According to ωB97M-V/SMD//B3LYP-D4, the aqueous cleavage of the Si-Ge bond of Si(OH)2-Ge on an edge of a ten-atom cage cut from silicon and capped with H, as on a (100) face, with Si elsewhere (a cluster model of SiGe) by F⁻ (3 further explicit waters, etchant at 1 mol/L, associative path) (remark: this method missed its lab check; the change with temperature is unreliable; ωB97M-V's barriers for Ge and SiGe are far above those from measured etch rates) has a Gibbs free energy of activation ΔG‡ at 80 °C for the greatest climb from the reactants or any previously reached minimum of 45.9 kJ mol⁻¹ and a common logarithm of the transition-state theory (TST) rate per bond per second in 1 molar etchant at 80 °C of 6.1. At the ωB97M-V/SMD//B3LYP-D4 level, the aqueous cleavage of the Ga-O bond of Ga(OH)2(H2O)-OGa(OH)2(H2O) (a cluster model of Ga2O3) by HO2⁻ (keeping its O-O bond) (3 further explicit waters, etchant at 1 mol/L, a path on which the metal first binds the new group) (remark: this method missed its lab check; the change with temperature is unreliable; the metal has fewer neighbors than in many solids, so may react far more easily than its film; the metal may hold too few waters; ωB97M-V's barriers on metals are below measured ones; forms with a further bridge, which can be much lower, were left out) shows a Gibbs free energy of activation ΔG‡ at 80 °C for the greatest climb from the reactants or any previously reached minimum of 35.4 kJ mol⁻¹ and a common logarithm of the transition-state theory (TST) rate per bond per second in 1 molar etchant at 80 °C of 7.6. At the ωB97M-V/SMD//B3LYP-D4 level, H3PO4-assisted aqueous hydrolysis of the B-N bond in the boron nitride cluster model B(NH2)(OH)-NHB(NH2)2 (with 3 extra explicit water molecules and 1 M etchant, via an associative route) (remark: this method missed its lab check; the change with temperature is unreliable; probably overstates the barrier, as another protonated group would leave first) shows a Gibbs free energy of activation ΔG‡ at 80 °C for the greatest climb from the reactants or any previously reached minimum of 44.7 kJ mol⁻¹, a common logarithm of the transition-state theory (TST) rate per bond per second in 1 molar etchant at 80 °C of 6.3, a Gibbs free energy of activation ΔG‡ at 160 °C for the greatest climb from the reactants or any previously reached minimum of 63.3 kJ mol⁻¹ and a common logarithm of the transition-state theory (TST) rate per bond per second in 1 molar etchant at 160 °C of 5.3. According to ωB97M-V/SMD//B3LYP-D4, HO2⁻-mediated Si–H bond oxidation of the Si model cluster Si(SiH3)3–H in water (cluster-continuum, 1 added explicit waters, etchant at 1 M, stepwise oxidative path) (remark: this method missed its lab check; the change with temperature is unreliable; probably too high, as this functional overestimates saddles with a long O-O bond; with so few waters the barrier may be far off) has a Gibbs free energy of activation ΔG‡ at 80 °C for the greatest climb from the reactants or any previously reached minimum of 94.2 kJ mol⁻¹ and a common logarithm of the transition-state theory (TST) rate per bond per second in 1 molar etchant at 80 °C of -1.1. At the ωB97M-V/SMD//B3LYP-D4 level, aqueous Si-Ge scission with OH⁻ as the etching species (Si(GeH3)(SiH3)(OH)-GeH3 cluster for SiGe) (with 3 extra explicit water molecules and 1 M etchant, via an associative route) (remark: this method missed its lab check; the change with temperature is unreliable; ωB97M-V's barriers for Ge and SiGe are far above those from measured etch rates) shows a Gibbs free energy of activation ΔG‡ at 80 °C for the greatest climb from the reactants or any previously reached minimum of 59.8 kJ mol⁻¹ and a common logarithm of the transition-state theory (TST) rate per bond per second in 1 molar etchant at 80 °C of 4.0. According to ωB97M-V/SMD//B3LYP-D4, the aqueous cleavage of the Si-H bond of SiH(GeH3)(OH)-H (a cluster model of SiGe) by F⁻ (3 further explicit waters, etchant at 1 mol/L, associative path) (remark: this method missed its lab check; the change with temperature is unreliable; rough, as its top isn't a saddle) has a Gibbs free energy of activation ΔG‡ at 80 °C for the greatest climb from the reactants or any previously reached minimum of 93.5 kJ mol⁻¹ and a common logarithm of the transition-state theory (TST) rate per bond per second in 1 molar etchant at 80 °C of -1.0. According to ωB97M-V/SMD//B3LYP-D4, the Si-H bond of Si(SiH3)2(OH)-H, a cluster model of Si, cleaved in water by HF2⁻ with NH4⁺ (3 extra explicit H2O, [preassociated etchant] = 1 M, associative mechanism) (remark: this method missed its lab check; the change with temperature is unreliable) has a Gibbs free energy of activation ΔG‡ at 80 °C for the greatest climb from the reactants or any previously reached minimum of 83.4 kJ mol⁻¹ and a log10(k_Eyring/s⁻¹) per bond at 80 °C with 1 mol/L pre-associated etchant of 0.5. According to ωB97M-V/SMD//B3LYP-D4, the aqueous oxidation of the Si-Ge bond of SiH(GeH3)2-GeH3 (a cluster model of SiGe) by peracetic acid with HF (3 further explicit waters, etchant at 1 mol/L, its parts already together, one-step oxidation) (remark: this method missed its lab check; the change with temperature is unreliable; ωB97M-V's barriers for Ge and SiGe are far above those from measured etch rates) has a Gibbs free energy of activation ΔG‡ at 80 °C for the greatest climb from the reactants or any previously reached minimum of 131.6 kJ mol⁻¹ and a log10(k_Eyring/s⁻¹) per bond at 80 °C with 1 mol/L pre-associated etchant of -6.6. According to ωB97M-V/SMD//B3LYP-D4, the splitting of the germanium model compound Ge(OH)2F-GeH3 at the Ge-Ge bond by the OH⁻ anion in water (with 3 extra explicit water molecules and 1 M etchant, via an associative route) (remark: this method missed its lab check; the change with temperature is unreliable; ωB97M-V's barriers for Ge and SiGe are far above those from measured etch rates) has a Gibbs free energy of activation ΔG‡ at 80 °C for the greatest climb from the reactants or any previously reached minimum of 90.0 kJ mol⁻¹ and a common logarithm of the transition-state theory (TST) rate per bond per second in 1 molar etchant at 80 °C of -0.5. At the ωB97M-V/SMD//B3LYP-D4 level, the aqueous oxidation of the Si-Si bond of SiH(SiH3)2-SiH3 (a cluster model of silicon) by HO2⁻ (6 further explicit waters, etchant at 1 mol/L, multistep oxidation) (remark: this method missed its lab check; the change with temperature is unreliable) shows a Gibbs free energy of activation ΔG‡ at 80 °C for the greatest climb from the reactants or any previously reached minimum of 70.6 kJ mol⁻¹ and a common logarithm of the transition-state theory (TST) rate per bond per second in 1 molar etchant at 80 °C of 2.4. At the ωB97M-V/SMD//B3LYP-D4 level, the Si–O bond cleavage of Si(CH2CH2CF3)(CH3)2–OSiH3 by HF in aqueous solution (cluster model of a silylated oxide or low-k dielectric film) (with 3 extra explicit water molecules and 1 M etchant, via an associative route) (remark: this method missed its lab check; the change with temperature is unreliable) shows a Gibbs free energy of activation ΔG‡ at 80 °C for the greatest climb from the reactants or any previously reached minimum of 117.0 kJ mol⁻¹ and a common logarithm of the transition-state theory (TST) rate per bond per second in 1 molar etchant at 80 °C of -4.4. According to ωB97M-V/SMD//B3LYP-D4, Si–O bond cleavage in Si(OSiH3)(OH)2-OSiH3 (a cluster model of SiO2) by H3PO4 together with H3O⁺ in aqueous solution (3 extra explicit H2O, [preassociated etchant] = 1 M, associative mechanism) (remark: this method missed its lab check; the change with temperature is unreliable) has a Gibbs free energy of activation ΔG‡ at 80 °C for the greatest climb from the reactants or any previously reached minimum of 87.1 kJ mol⁻¹, a log10(k_Eyring/s⁻¹) per bond at 80 °C with 1 mol/L pre-associated etchant of 0.0, a Gibbs free energy of activation ΔG‡ at 160 °C for the greatest climb from the reactants or any previously reached minimum of 107.2 kJ mol⁻¹ and a log10(k_Eyring/s⁻¹) per bond at 160 °C with 1 mol/L pre-associated etchant of 0.0. According to ωB97M-V/SMD//B3LYP-D4, the aqueous oxidation of the Si-Si bond of SiH(OH)2-SiH3 (a cluster model of silicon) by H2SO5 (3 further explicit waters, etchant at 1 mol/L, its parts already together, one-step oxidation) (remark: this method missed its lab check; the change with temperature is unreliable) has a Gibbs free energy of activation ΔG‡ at 80 °C for the greatest climb from the reactants or any previously reached minimum of 91.6 kJ mol⁻¹, a log10(k_Eyring/s⁻¹) per bond at 80 °C with 1 mol/L pre-associated etchant of -0.7, a Gibbs free energy of activation ΔG‡ at 130 °C for the greatest climb from the reactants or any previously reached minimum of 101.5 kJ mol⁻¹ and a log10(k_Eyring/s⁻¹) per bond at 130 °C with 1 mol/L pre-associated etchant of -0.2. At the ωB97M-V/SMD//B3LYP-D4 level, the aqueous cleavage of the Si-O bond of Si(OSiH3)3-OH (a cluster model of SiO2) by NH3 (3 further explicit waters, etchant at 1 mol/L, associative path) (remark: this method missed its lab check; the change with temperature is unreliable) shows a Gibbs free energy of activation ΔG‡ at 80 °C for the greatest climb from the reactants or any previously reached minimum of 149.1 kJ mol⁻¹ and a common logarithm of the transition-state theory (TST) rate per bond per second in 1 molar etchant at 80 °C of -9.2. According to ωB97M-V/SMD//B3LYP-D4, the aqueous H2O2 + HF oxidation of the Si–H bond of SiH–H on the edge of a Si₁₀ cage (H-capped cluster model of Si(100)) (microsolvated by 3 additional waters, 1 M etchant with its components preassociated, oxidation in a single step) (remark: this method missed its lab check; the change with temperature is unreliable) has a Gibbs free energy of activation ΔG‡ at 80 °C for the greatest climb from the reactants or any previously reached minimum of 148.3 kJ mol⁻¹ and a log10(k_Eyring/s⁻¹) per bond at 80 °C with 1 mol/L pre-associated etchant of -9.1. According to ωB97M-V/SMD//B3LYP-D4, the aqueous cleavage of the Si-O bond of SiH2(OSiH3)-OSiH3 (a cluster model of hydrogen silsesquioxane) by F⁻ (3 further explicit waters, etchant at 1 mol/L, associative path) (remark: this method missed its lab check; the change with temperature is unreliable; rough, as its top isn't a saddle) has a Gibbs free energy of activation ΔG‡ at 80 °C for the greatest climb from the reactants or any previously reached minimum of 79.2 kJ mol⁻¹ and a common logarithm of the transition-state theory (TST) rate per bond per second in 1 molar etchant at 80 °C of 1.2. According to ωB97M-V/SMD//B3LYP-D4, the cleavage of the Si–O bond by HF in water for the Si(GeH3)3-OH cluster model of SiGe (with 3 extra explicit water molecules and 1 M etchant, via an associative route) (remark: this method missed its lab check; the change with temperature is unreliable) has a Gibbs free energy of activation ΔG‡ at 80 °C for the greatest climb from the reactants or any previously reached minimum of 73.1 kJ mol⁻¹ and a common logarithm of the transition-state theory (TST) rate per bond per second in 1 molar etchant at 80 °C of 2.1. At the ωB97M-V/SMD//B3LYP-D4 level, the aqueous cleavage of the Si-H bond of Si(OH)-H on an edge of a ten-atom cage cut from silicon and capped with H, as on a (100) face (a cluster model of silicon) by water (helped by NH3) (with 3 extra explicit water molecules and 1 M etchant, via an associative route) (remark: this method missed its lab check; the change with temperature is unreliable; rough, as its top isn't a saddle) shows a Gibbs free energy of activation ΔG‡ at 80 °C for the greatest climb from the reactants or any previously reached minimum of 86.0 kJ mol⁻¹ and a common logarithm of the transition-state theory (TST) rate per bond per second in 1 molar etchant at 80 °C of 0.1. At the ωB97M-V/SMD//B3LYP-D4 level, the reaction of the NH2O⁻ ion with GeH(SiH3)2-H (a cluster model of SiGe) in water that breaks the Ge-H bond (1 M etchant, +3 explicit H2O, direct reaction, no adduct formed) (remark: this method missed its lab check; the change with temperature is unreliable; ωB97M-V's barriers for Ge and SiGe are far above those from measured etch rates) shows a Gibbs free energy of activation ΔG‡ at 80 °C for the greatest climb from the reactants or any previously reached minimum of 131.6 kJ mol⁻¹ and a common logarithm of the transition-state theory (TST) rate per bond per second in 1 molar etchant at 80 °C of -6.6. According to ωB97M-V/SMD//B3LYP-D4, Sn–O bond cleavage in SnF3-OSn(OH)3 (a cluster model of SnO2) by HF together with H3O⁺ in aqueous solution (3 extra explicit H2O, [preassociated etchant] = 1 M, via initial coordination of the entering group to the metal) (remark: this method missed its lab check; the change with temperature is unreliable; the metal has fewer neighbors than in many solids, so may react far more easily than its film; the metal may hold too few waters; ωB97M-V's barriers on metals are below measured ones; forms with a further bridge, which can be much lower, were left out) has a Gibbs free energy of activation ΔG‡ at 80 °C for the greatest climb from the reactants or any previously reached minimum of 59.7 kJ mol⁻¹ and a log10(k_Eyring/s⁻¹) per bond at 80 °C with 1 mol/L pre-associated etchant of 4.0.